{"compound": "LiNbFeSn", "space_group": "F-43m", "method": "mBEEF", "atomic volume [A^3/atom]": 14.0}
{"compound": "cubic Ti3AlC", "space_group": "Pm-3m, no. 221", "system": "+1.2% biaxial strain in the (001) plane", "method": "PET-MAD-S 1.6 (machine-learned potential)", "lowest optical-branch frequency at the BZ center (negative for an imaginary mode) [cm-1]": 235.5}
{"compound": "1T-NbTe2", "method": "vdW-DF2", "lowest optical-branch frequency at the BZ center (negative for an imaginary mode) [cm-1]": 95.69}
{"compound": "Hg5SSeTe3", "space_group": "R3m", "method": "DFT (PBEsol)", "C44 [GPa]": 11.74, "νH": 0.366, "longitudinal sound speed in the polycrystalline material [km/s]": 2.832, "transverse sound velocity vt of the polycrystalline aggregate [km/s]": 1.303, "elastic Debye temperature θD [K]": 138.5}
{"compound": "tetragonal CsRbCaH4", "space_group": "I4mm, no. 107", "method": "RPA@r²SCAN", "remark": "doubtful: it includes the strain energy of another functional's geometry", "formation energy [eV/atom]": -0.44}
{"compound": "orthorhombic Ag3PS4", "space_group": "Pmn21, no. 31", "system": "-0.5% biaxial strain in the (100) plane", "method": "PET-MAD-S 1.6 (machine-learned potential)", "strain energy [meV per atom]": 0.247, "average in-plane stress (tensile positive) [GPa]": -0.383}
{"compound": "Au3SF2", "space_group": "Immm", "system": "+0.8% uniaxial strain along [100]", "method": "vdW-DF3-opt1", "atomic volume [A^3/atom]": 16.8}
{"compound": "rhombohedral Pb4CdSTe4", "space_group": "R-3m, no. 166", "system": "+1.6% biaxial strain in the (0001) plane", "method": "HSE06 hybrid DFT", "atomic volume [A^3/atom]": 31.9}